Calculated properties

Q: What does DFT (r2SCAN) give for NaCa2GdTe4 (space group #139)?
A: The magnetization M is 0.00 μ_B/atom.

Task: estimate the DFT (r2SCAN) result for Yb2Ti2O7 (space group #227) (remark: the magnetic order is undecided).
Answer: magnetization M 0.18 μ_B/atom

Q: What does DFT-PBE give for Cr4SiS8 (space group F-43m)?
A: The magnetization M is 0.00 μ_B/atom.

Q: What does DFT-PBE give for Ti5Nb7Sn4 (space group #3)?
A: The magnetization M is 0.00 μ_B/atom.